Simulation summary

| crystal | case | functional | remark | result |
|---|---|---|---|---|
| oxygen vacancy in amorphous In–Si–O (In:Si = 5:1) | Fermi level at the conduction band edge, relative to ½O2 | HSE | a learned potential made the glass; not checked against measurements | standard deviation over sites of the formation energy (charge +2) 0.79 eV |
| amorphous In-Zn oxide (In:Zn = 2:1) | O atom (bonded to 3 In; 2.80 Å from the defect) at an O vacancy with one H 2.7 Å away (charge -1; as H on metal; the missing O was bonded to 3 In and 1 Zn; the metals nearest to the vacant site are In at 1.5 Å, In at 2.1 Å, Zn at 2.2 Å, In at 2.4 Å and In at 3.7 Å) | HSE06 on r²SCAN geometries | such values missed their lab check; a learned potential made the glass; it may ionize in a larger cell; metals trap two of the electrons, and in HSE06 such forms are almost never as stable as charge +1 | quadrupole coupling C_Q of ¹⁷O 4.23 MHz |